First-principles data

Calculations on In2Te3 bilayer (α-In2Se3 type) with the upper layer fourfold side down on the lower layer fourfold side up, sliding from AcBbA BcCaB to AcBbA CaAbC (registry given bottom first, anions in caps) with LDA (remark: not checked against measurements; a layer's own planes slip at some shifts, so it may keep its form only by symmetry) yield an energy per unit length of a shear soliton (FK model) of 0.674 eV/nm, a formation energy of a tensile domain wall within the FK model of 1.268 eV/nm and a Frenkel–Kontorova soliton width for a tensile wall of 5.46 nm.